DFT results

Within r2SCAN with half a core hole, an O atom (neighbours Ga at 1.80 Å (which has 4 O), Zn at 1.95 Å (4 O), In at 2.08 Å (3 O); 1.72 Å from the defect) at an O vacancy (charge 0; the missing O was bonded to 3 In and 1 Ga; nearest metals In at 2.2 Å, Ga at 2.2 Å, In at 2.4 Å, In at 2.8 Å and In at 3.0 Å) in amorphous InGaZnO4 with a low mass density of 5.53 g cm⁻³ (broadening of 1 eV, energy axis shifted so the ZnO peak matches experiment) (remark: such values missed their lab check; a learned potential made the glass) is found to have an O K-edge XANES onset energy at σ = 0.25 Mb of 531.75 eV, a centroid energy of the O K-edge absorption spectrum between 528 and 548 eV of 538.93 eV, a photon energy of the 1st of 2 absorption maxima at the oxygen K edge of 536.2 eV and an energy of the 2nd of 2 maxima in the oxygen K-edge X-ray absorption spectrum of 543.0 eV.